Computed values

formula, symmetry, case, theory, calculated Eg^dir [eV], observed
B2 CsI, -, -, LDA, 3.831, band gap = 6.4 eV (host lattice of activated phosphor)
cubic CdS, "F-43m, #216", "under biaxial strain of +4.5% in the (001) plane, other dimensions fixed", GGA-PBE, 0.759, "unstrained CdS (zincblende, F-43m): band gap = 2.4 eV (300 K, direct)"
HgBe2S3, P3m1, -, HSE06@PBE, 2.160, -
AlN, -, -, GW (G0W0@PBEsol), 5.779, "band gap = 6.2 eV (wurtzite, 298 K)"